{"compound": "baddeleyite-type HfO2", "system": "Mn dopant on a Hf site, charge 0, spin 3/2, about C1 symmetry, nucleus: O with 1 Mn at 2.03 Å and 3 Hf at 2.16 to 2.27 Å, 2.03 Å from the atom with the most spin", "method": "DFT-HSE06", "PAW-sphere p spin population of the atom [electrons]": -0.029}
{"compound": "low quartz (O2Si)", "system": "N dopant on an O site adjacent to a C dopant on an O site, charge 0, spin 1/2, about C1 symmetry, nucleus: O with 2 Si at 1.61 to 1.62 Å, 2.75 Å from the atom with the most spin", "method": "DFT-HSE06", "PAW-sphere p spin population of the atom [electrons]": 0.014}